First-principles data

At the hybrid DFT (HSE06) level, a F substitutional on O (F_O) in ferroelectric orthorhombic hafnia (charge 0, spin 1/2, on the O site with 3 Hf at a mean 2.10 Å, about C1 symmetry, nucleus: Hf with 7 O at 2.06 to 2.25 Å, 3.16 Å from the atom with the most spin) (remark: hardly checked against measurements for such a metal; this charge is never the stable one; the electron may be partly the host's own; the orbital term is left out, and may be large; the isotropic part lacks core polarization) shows an isotropic ¹⁷⁷Hf hyperfine coupling a of -6.20 MHz and an axial ¹⁷⁷Hf hyperfine coupling b (A∥ = a + 2b) of 8.10 MHz.